Simulation summary

Calculations on a freestanding Hf$_{0.5}$Zr$_{0.5}$O$_{2}$ membrane with ($\bar{1}$11) faces and 6 cation layers, derived from the monoclinic P21/c polymorph (Hf and Zr in alternate planes, with 2 H2O taken up on each face, doped with 1 Ge for Hf per 44 Å² cell, dopants in the outermost cation layer at the face with the higher vacuum level before doping) with LDA on r²SCAN+rVV10 geometries (remark: not checked against measurements; includes a lasting rearrangement of the host) yield a solution energy (taking up rutile GeO2 and giving off monoclinic HfO2) of 0.416 eV per Ge.

With r²SCAN+rVV10, we obtain for a free-standing (111) film of 6 cation layers cut from polar orthorhombic (Pca21) ZrO2 (polar axis c, with 1 × (OH⁻ added on the positive face and H⁺ added on the negative face), doped with 1 Ge for Zr per 46 Å² cell, dopants in the middle layers) (remark: not checked against measurements) a solution energy (taking up rutile GeO2 and giving off monoclinic ZrO2) of 1.147 eV per Ge.